Calculated properties

gaseous GaH3(py), name: trihydrido(pyridine)gallium by binary-encounter-Bethe (BEB) theory on Hartree-Fock orbitals with an ωB97M-V threshold (remark: this method missed its lab check) -> maximum total ionisation cross section by electron impact 15.6 Å²